DFT results

yttrium gold silicide (YAuSi) [P63mc], (11-20) surface plane, 10.6 Å film; r2SCAN+D3(BJ)-ATM+SOC; density of states within about 0.2 eV of the Fermi level: 0.296 states/eV per atom
La2Pd2Sn [P4/mbm], (100) surface, 3.9 Å film; HSE06 (remark: doubtful); density of states within about 0.2 eV of the Fermi level: 0.713 states/eV per atom
CoCuSn2 [P-6m2], (11-20) surface, 8.0 Å film; r²SCAN; density of states within about 0.2 eV of the Fermi level: 0.514 states/eV per atom; spin polarisation near the Fermi level: -13.50 %; largest spin moment on one atom: 1.879 μB
PdNiCuIn2 intermetallic [P3m1], (11-20) surface plane, 8.6 Å film; HSE06 (remark: doubtful); density of states within about 0.2 eV of the Fermi level: 0.418 states/eV per atom
Fe2Pt2Ni3 intermetallic [C2/m], (1 0 0) surface plane, 4.1 Å film; BEEF-vdW; density of states within about 0.2 eV of the Fermi level: 1.199 states/eV per atom; spin polarisation near the Fermi level: -72.59 %; largest spin moment on one atom: 3.010 μB
zirconium titanium nitride (Zr2TiN2) [C2/m]; PBEsol; density of states within about 0.2 eV of the Fermi level: 0.441 states/eV per atom; shear modulus (Hill average): 118.4 GPa; Young's modulus (Hill average): 297.8 GPa; Poisson's ratio (Hill average): 0.258; longitudinal speed of sound in a polycrystal: 7.476 km/s; transverse speed of sound in a polycrystal: 4.270 km/s
TiPd7 intermetallic [I4/mmm], (1 0 0) surface plane, 9.7 Å film; HSE06; density of states within about 0.2 eV of the Fermi level: 0.394 states/eV per atom
calcium palladium zinc germanide (CaPdZn2Ge) [Imm2], (1 0 0) surface plane, 6.2 Å film; TASK (remark: doubtful: the cell's symmetry or starting geometry may have kept it from a lower structure); density of states within about 0.2 eV of the Fermi level: 0.403 states/eV per atom
Ru5Rh [P-6m2], (11-20) surface, 6.7 Å film; PBEsol; density of states within about 0.2 eV of the Fermi level: 1.375 states/eV per atom
SScSe(1 0 0) surface [P21], 3.7 Å film; r2SCAN+D3(BJ)-ATM (remark: doubtful: the cell's symmetry or starting geometry may have kept it from a lower structure); density of states within about 0.2 eV of the Fermi level: 0.164 states/eV per atom
Au3CuIn intermetallic [Pmmn], (1 0 0) surface plane, 8.3 Å film; HISS (remark: doubtful); density of states within about 0.2 eV of the Fermi level: 0.263 states/eV per atom
PdAu2Al6 intermetallic [Immm], (0 0 1) surface plane, 19.0 Å film; r²SCAN; density of states within about 0.2 eV of the Fermi level: 0.400 states/eV per atom